Simulation summary

We ran optB88-vdW//rev-vdW-DF2 on the reaction NiCp(NO)* → Ni(NO)* + (Cp)* on Ni-terminated δ-Ni2Si(100) (axes b < a < c) precovered with 13.4 Si per nm² (1.05 nm² surface supercell) (remark: the same calculation in rev-vdW-DF2 missed its lab check on clean surfaces' barriers; the barrier may be too high, as the path starts above the reactants' lowest state; the surface itself rearranges; the clean surface was searched harder than the layer; DFT didn't follow the whole path; it binds differently on the clean surface) and found that its change in apparent activation energy relative to the clean surface, both measured from the gas phase is 0.47 eV.
We ran HSE06 on Ba on Hf's site next to N on O's site in monoclinic HfO2 (space group P21/c) (in its lowest form at each charge) (remark: the supercell may bias an open shell's anisotropy; not checked against measurements) and found that its formation energy shift per percent of tensile biaxial (001) strain, q = +2, at E_F = E_V is -304 meV/% and its formation energy strain slope, uniaxial tension ∥ [100], q = +2, E_F − E_VBM = 0 is -63 meV/%.
We ran transition-state theory on rev-vdW-DF2//r2SCAN+rVV10 on the reaction Mg-O-H* + AlMe3 → Mg-O-AlMe2* + CH4 (next cycle's ligand exchange; following O-H* + MgCp2 → O-Mg(C5H5)* + CpH and then O-Mg(C5H5)* + H2O → O-Mg(OH)* + CpH; the grafted Mg is bonded to two O and one OH of the surface) on α-cristobalite SiO₂(101) with a single-silanol density of 4.9 nm⁻² (1.63 nm² surface cell) (remark: r2SCAN+rVV10 missed its lab check on barriers; the reference surface relaxed to a lower form; the starting fragment isn't quite the equation's; the surface rearranged as it relaxed) and found that its base-10 logarithm of the forward reaction rate (s⁻¹ per vacant site) for the gaseous reactant at 1 Torr and 300 °C is 3.7 and its base-10 logarithm of the forward reaction rate (s⁻¹ per vacant site) for the gaseous reactant at 1 Torr and 400 °C is 3.4.
We ran r2SCAN+rVV10 on perovskite CaTiO₃ with 4 K at Ca sites and 4 Nb at Ti sites among 8 formula units (single quasirandom supercell with P1 symmetry at zero stress, pseudocubic axes a, b, c from shortest to longest) (remark: not checked against measurements) and found that its lattice constant a is 3.895 Å, its lattice constant b is 3.900 Å, its cell parameter along the c axis is 3.950 Å and its cell volume per formula unit is 60.01 Å^3.
We ran r2SCAN on a Zn atom (bonded to 4 O; 3.88 Å from the defect) at interstitial H (charge -1; as a hydroxyl; nearest metals Zn at 2.4 Å, Zn at 2.4 Å, Zn at 2.5 Å, Ga at 2.6 Å and Zn at 2.8 Å) in amorphous Ga-Zn oxide (Ga:Zn = 1:5) (remark: such values missed their lab check; a learned potential made the glass; metals trap two of the electrons, and in HSE06 such forms are almost never as stable as charge +1) and found that its C_Q(⁶⁷Zn) is 18.4 MHz and its electric-field-gradient (EFG) asymmetry η is 0.74.
When the reaction Rh(CH2CHCH2)(CO)2* → Rh(CH2CHCH2)(CO)* + CO* on Si-terminated MnP-type RhSi(011) (axes b < a < c) precovered with 3.8 N(CH3)2 per nm² (1.58 nm² surface supercell) is calculated with optB88-vdW//rev-vdW-DF2 (remark: the same calculation in rev-vdW-DF2 missed its lab check on clean surfaces' barriers; the clean surface's value is doubtful), the change in apparent activation energy relative to the clean surface, both measured from the gas phase is 0.98 eV.
When an unsupported (101) film with a thickness of 0.75 nm, made of copper dialuminide (space group I4/mcm) (atomic layers: 12, termination: Al on Cu (both surfaces), as-cut outer layer spacing: 0.34 Å, adsorbate: N (ordered, top surface), coverage: 4.3 atoms/nm²) is calculated with PBEsol on rescaled r2SCAN geometries (remark: partly reconstructed from the ideal cut), the DOS(E_F) normalised by the number of atoms in the conductor is 0.246 states/(eV atom).
When the complex formed by a C self-interstitial and vanadium incorporated on the Si sublattice in 4H-carborundum (4H polytype, charge +1, spin 1, on the quasi-cubic site of Si, about C3v symmetry, nucleus: Si with 4 C at 1.85 to 1.90 Å, 3.21 Å from the atom with the most spin, mean of 6 alike) is calculated with PBEsol on HSE06 geometries (remark: the ground state is unsure; the isotropic part lacks core polarization), the ²⁹Si Fermi contact term is -7.18 MHz and the anisotropic ²⁹Si hyperfine constant b (A∥ = a + 2b) is -0.41 MHz.
When a shorted capacitor of polar (Pca21) Hf0.5Zr0.5O2 (001) between Ta-ended TaN(111) electrodes (8 cation planes thick, ordered alloy, rock-salt TaN strained to fit the film, abrupt single-domain model, polarization counted from cubic fluorite, with 1 O removed for each outermost cation at its top interface, polarized away from the top interface, planes counted from the interface that the polarization points away from) is calculated with r2SCAN+rVV10 (remark: not checked against measurements), the out-of-plane polar displacement of cations relative to anions in cation layer 2 is 0.28 Å, the out-of-plane polar displacement of cations relative to anions in cation layer 3 is 0.30 Å, the out-of-plane polar displacement of cations relative to anions in cation layer 4 is 0.30 Å, the out-of-plane polar displacement of cations relative to anions in cation layer 5 is 0.30 Å, the out-of-plane polar displacement of cations relative to anions in cation layer 6 is 0.31 Å and the out-of-plane polar displacement of cations relative to anions in cation layer 7 is 0.30 Å.
When the (V_{Ga} + Si_{In}) complex in CuAu-type In₀.₅Ga₀.₅As (In and Ga in alternate (001) planes (the real alloy is mostly random), charge -2, C1 symmetry, local vibrational mode: the highest of 3) is calculated with PBEsol at r2SCAN's lattice, the harmonic mode frequency ω (64-site supercell, Brillouin zone sampled at one point) is 372 cm-1.
When the reaction S-S + H2 → S-H + H-S of one molecule with one S-S bond in a-GeS₂ (at one 2.05 Å bond picked for a low transition state and as typical, with the attacked S bonded to 1 S and 1 Ge, and the leaving S to 1 S and 1 Ge at an angle of 100° to the bond) is calculated with r2SCAN on r2SCAN+rVV10 geometries (remark: not checked against measurements; a learned potential made the glass; includes a lasting rearrangement of the glass), the energy of the pre-reaction complex relative to the gas-phase molecule and the bare glass is 0.25 eV.
When gaseous TaOF (name: fluorooxotantalum) is calculated with binary-encounter-Bethe (BEB) theory on G0W0 levels//ωB97X-D3(BJ) (remark: not checked against measurements; spin-contaminated), the total electron ionization cross section at 70 eV is 7.69 Å², the total electron ionization cross section at 100 eV is 7.65 Å², the total electron ionization cross section at 200 eV is 6.38 Å², the total electron ionization cross section at 500 eV is 3.94 Å² and the total electron ionization cross section at 1000 eV is 2.44 Å².
When the gas-phase reaction Nb(NH₂)F₄ + NH₃ → Nb(NH₂)₂F₃ + HF is calculated with transition-state theory with Eckart tunneling on PBE0-D3(BJ)//ωB97X-D3(BJ) (remark: the same calculation in ωB97M-V missed its lab check on rates), the log10(k_∞/cm³ molecule⁻¹ s⁻¹) at 100 °C is -20.9, the log10(k_∞/cm³ molecule⁻¹ s⁻¹) at 200 °C is -19.2, the log10(k_∞/cm³ molecule⁻¹ s⁻¹) at 300 °C is -18.1 and the log10(k_∞/cm³ molecule⁻¹ s⁻¹) at 400 °C is -17.3.
We ran harmonic transition-state theory on RPBE//rev-vdW-DF2 on the reaction Ru(CH3C(O)CC(CH3)O)(acac)* → Ru(acac)* + CH3C(O)CC(CH3)O* on Al-terminated RuAl(100) (acac: acetylacetonate) and found that its log10 k_fwd (s⁻¹) at 200 °C is 3.6, its log10 k_fwd (s⁻¹) at 300 °C is 5.4, its log10 k_fwd (s⁻¹) at 400 °C is 6.7 and its log10 k_b (s⁻¹ per site, unit coverages) at 300 °C is 4.0.
We ran optB88-vdW//rev-vdW-DF2 on Al(CH₂CHCH₂)I₂ surface species on a Ni₂Al₃(101̄1) slab with aluminum termination (remark: the same calculation in rev-vdW-DF2 missed its lab check on binding energies) and found that its harmonic-oscillator adsorption free energy at 10 Pa, 200 °C is -1.85 eV, its harmonic-oscillator adsorption free energy at 10 Pa, 300 °C is -1.53 eV and its harmonic-oscillator adsorption free energy at 10 Pa, 400 °C is -1.22 eV.
We ran r2SCAN on a single interstitial Ti atom in a-Si₂N₂O (charge state q = +1, electron chemical potential at midgap, average over the cells' most stable sites) (remark: not checked against measurements; a learned potential made the glass; the guest binds to a flaw of the glass in some cells; the glass settled further in some cells) and found that its solution energy with bulk titanium as the reference state is -0.76 eV and its formation energy with μ_Ti set to the energy of an isolated Ti atom is -5.40 eV.
When Hᵢ in germanium (at the measured lattice, charge 0, spin 1/2, about D3d symmetry, nucleus: Ge with 4 Ge at 2.43 to 2.45 Å, 3.71 Å from the atom with the most spin, mean of 6 alike) is calculated with HSE06 (remark: this charge is never the stable one; probably depends on the cell's size; the isotropic part lacks core polarization), the principal HFCC A(⁷³Ge), smallest in magnitude is -12.4 MHz, the intermediate-magnitude principal value of the ⁷³Ge hyperfine tensor is -13.0 MHz and the largest-magnitude principal value of the ⁷³Ge hyperfine tensor is -13.5 MHz.
We ran ωB97M-V/SMD//B3LYP-D4 on Si-N bond scission by aqueous H₃PO₄ in SiF₃-NHSi(NH₂)₃ (a model cluster for Si3N4) (extra explicit waters: 3, etchant: 1 M, mechanism: associative) (remark: this method missed its lab check; the change with temperature is unreliable; ωB97M-V's Si-N barriers are far below those from measured etch rates) and found that its Gibbs free energy of activation ΔG‡ at 80 °C for the greatest climb from the reactants or any previously reached minimum is 36.9 kJ/mol, its base-10 logarithm of the per-bond Eyring rate in s⁻¹ at 80 °C and an etchant concentration of 1 mol L⁻¹ is 7.4, its Gibbs free energy of activation ΔG‡ at 160 °C for the greatest climb from the reactants or any previously reached minimum is 39.9 kJ/mol and its base-10 logarithm of the per-bond Eyring rate in s⁻¹ at 160 °C and an etchant concentration of 1 mol L⁻¹ is 8.1.
We ran r2SCAN on r2SCAN+rVV10 geometries on one Ar atom in a-TiSi₂O₆ (site of lowest insertion energy in one supercell, nearest atom of the unperturbed glass 3.23 Å from its center, tightest contact Ar–O 3.25 Å) (remark: not checked against measurements; a learned potential made the glass) and found that its energy of solution from the gas phase (negative if energetically favourable) is -0.07 eV.
When the aqueous cleavage of the Si-H bond of SiF3-H by acid hydrolysis with H3O⁺ (3 further explicit waters, etchant at 1 mol/L, associative path) is calculated with ωB97M-V/SMD//B3LYP-D4 (remark: this method missed its lab check; probably too high, as the hydronium must stay beside the bond), the gas-phase electronic term ΔE‡_gas of the Gibbs energy of activation at 25 °C is 85.5 kJ/mol, the continuum solvation term of the activation Gibbs energy ΔG‡ at 25 °C is -47.5 kJ/mol, the zero-point energy contribution to the Gibbs free energy of activation at 25 °C is 8.5 kJ/mol, the finite-temperature enthalpy correction to the Gibbs free energy barrier (without ZPVE) at 25 °C is -5.9 kJ/mol and the −TΔS contribution to ΔG‡ at 25 °C is 64.7 kJ/mol.
When a free-standing (001) film of 8 cation layers cut from polar orthorhombic (Pca21) Hf0.5Zr0.5O2 (polar axis c, Hf and Zr in alternate planes, bare, faces named by its polarization as cut) is calculated with r2SCAN on r2SCAN+rVV10 geometries (remark: not checked against measurements; the film left that phase as it relaxed, and what it became depends on the search), the surface excess energy per unit area relative to the parent crystal, averaged over both sides is 1.463 J m⁻², the energy with respect to the bulk monoclinic (P21/c) phase is 357.2 meV per cation and the vacuum-level shift on going from the negatively to the positively polarised face is 0.00 eV.
When a single interstitial Zr atom in a-Si₃N₄ (charge state q = +1, electron chemical potential at midgap, average over the cells' most stable sites) is calculated with PBEsol on r2SCAN geometries (remark: not checked against measurements; a learned potential made the glass; the guest binds to a flaw of the glass in some cells; an electronic state is unsure), the solution energy with bulk zirconium as the reference state is 0.18 eV and the formation energy with μ_Zr set to the energy of an isolated Zr atom is -6.61 eV.
When a shorted capacitor of polar (Pca21) Hf0.5Zr0.5O2 (001) between W(110) electrodes (8 cation planes thick, ordered alloy, bcc W strained to fit the film, abrupt single-domain model, polarization counted from cubic fluorite, with Al in place of all the outermost cations and 1/2 O removed for each outermost cation at its top interface, at the bottom electrode) is calculated with PBEsol with a finer k-mesh on r2SCAN+rVV10 geometries (remark: the same calculation in r2SCAN+rVV10 missed its lab check; includes any change in the interface's bonding), the Φ_n(P away from electrode) − Φ_n(P toward electrode) is -0.48 eV.
We ran HSE06 on r2SCAN+rVV10 geometries on wurtzite AlN with Ca on 8.33% of the cation sites and Zr on 8.33% of the cation sites ((0001) film at +1% biaxial strain, one quasi-random Al40Ca4Zr4N48 cell, uniform polarization reversal through the layered hexagonal structure) and found that its computed E_g (at the transition state) is 2.61 eV.